{"formula": "Si(100)-(2×1), with one Cl on each dimer atom", "case": "etch step (*Si)2(*SiCl)GeCl + HCl(g) → (*Si)2GeCl2 + *SiHCl (HCl breaking the Ge-Si dimer bond; Ge in place of the reacting Si atom), 1.18 nm² cell", "xc": "rev-vdW-DF2//r²SCAN+rVV10", "remark": "not checked against measurements", "E_ads of the reactant prior to reaction (more negative = stronger binding) [eV]": -0.17, "energy of the product relative to the separated reactants [eV]": 0.32}
{"formula": "geminal-silanol-terminated α-quartz SiO2(0001) (9.7 OH nm⁻²)", "case": "etch step (*O)SiCl3 + HF(g) → *OH + SiCl3F(g) (HF breaking the last Si-O back bond; once the site has reacted with 1 HCl), periodic slab with a lateral area of 1.44 nm²", "xc": "rev-vdW-DF2//r²SCAN+rVV10", "remark": "not checked against measurements", "E_ads = E(surface + reactant) − E(surface) − E(reactant) [eV]": -0.42, "E(separated products) − E(separated reactants) [eV]": -0.54, "reaction energy ΔEr (free reactants to adsorbed products, desorption excluded) [eV]": -0.96, "energy required to desorb the volatile reaction product [eV]": 0.42}
{"formula": "Cl-covered Si(001)-2×1", "case": "reaction SiH2(g) + Cl* → SiH2Cl* (insertion in a surface bond) at a surface Ge atom next to Ge, 2.36 nm² cell", "xc": "RPBE//r²SCAN+rVV10", "remark": "not checked against measurements; a structure isn't fully relaxed", "adsorption energy before reaction, E(adsorbed) − E(separated) [eV]": -1.02, "E(product) − E(separated reactants) [eV]": -2.63}
{"formula": "β-Si3N4(0001) with 6.0 NH2 and 6.0 NH per nm²", "case": "etch step (*N)2(*NH)SiF + HF(g) → (*N)2SiF2···*NH2 (HF adding across the Si-N back bond (to *NH); biaxially strained by -4%), 1.38 nm² cell", "xc": "HSE06-D3(BJ)//r²SCAN+rVV10 with a CCSD(T) cluster correction", "remark": "not checked against measurements", "E_ads = E(surface + reactant) − E(surface) − E(reactant) [eV]": -0.43, "energy change on forming the product from the separated reactants [eV]": 0.39}